First-principles data

formula & symmetry & case & experiment & method & remark & result \\
\hline
InSn$_5$ & F222 & - & - & DFT (PBE) & - & computed energy gap 0.00 eV \\
AuHgH$_3$ & Pm$\bar{3}$m & - & - & PET-MAD-S 1.6 (machine-learned potential) & - & c$_{11}$ 59.01 GPa; c$_{12}$ 84.28 GPa; c$_{44}$ -20.18 GPa \\
GeSi$_3$C$_3$Sn & P3m1 & (0001)-plane biaxial strain: -1.5% & - & DFT (PBEsol) & - & cell length a 3.302 Å; c 11.49 Å; calculated density 4.768 g cm⁻³; mean nearest-neighbour (NN) spacing 1.954 Å; minimum first-shell distance around Si 1.866 Å; distance from silicon to the furthest atom in its first coordination sphere 1.993 Å \\
delta3-molybdenum mononitride & - & - & a = 5.725, c = 5.608 Å (hexagonal, superstructure cell with doubled axes); MoN (hexagonal): density 9.2 g/cm³ (298 K) & DFT (r2SCAN) & - & cell length a 5.734 Å; c 5.642 Å; calculated density 9.091 g cm⁻³; mean nearest-neighbour (NN) spacing 2.142 Å; minimum first-shell distance around Mo 2.130 Å; distance from molybdenum to the furthest atom in its first coordination sphere 2.219 Å \\
cadmium sulfide (CdS) & P6$_3$/mmc & - & CdS (P63mc): density 4.84 g/cm³ (300 K) & DFT (PBE) & - & calculated density 5.695 g cm⁻³; mean nearest-neighbour (NN) spacing 2.762 Å; cell length a 3.876 Å; c 6.475 Å; shortest Cd nearest-neighbor distance 2.762 Å \\
HfVS4 & P-4m2 & - & - & RPBE & - & mean density of states in a window of roughly ±0.2 eV centred on E$_F$ 0.531 states/eV per atom; spin polarization near E$_F$ 85.13 %; largest local magnetic moment (spin contribution) 1.362 μB \\
NbTi$_3$Si$_4$ & Pmmm & - & - & DFT (PBE) & - & ΔE$_f$ -0.49 eV atom⁻¹ \\
LiScN2Br2 & P21/c & - & - & DFT (PBEsol) & - & ΔE$_f$ -1.05 eV atom⁻¹ \\
La$_2$NiSnO$_6$ & P2$_1$/c & FM ordering & - & r2SCAN+rVV10 & - & net magnetic moment μ 0.20 μ_B/atom \\
In2CO & Fd-3m & - & - & PBEsol+D3(BJ) & doubtful & mean density of states in a window of roughly ±0.4 eV centred on E$_F$ 0.234 states/eV per atom \\
VHfSi$_2$ & P2$_1$/m & - & - & DFT (PBEsol) & - & cell volume per atom 14.9 Å³/atom \\
3R-molybdenum diselenide & - & (0001)-plane biaxial strain: +1.5% & unstrained MoSe2 (P63/mmc): smallest direct gap 1.57 eV (300 K, A exciton transition energy, exciton binding not added) & DFT (LDA) & - & computed minimum vertical band gap 1.435 eV \\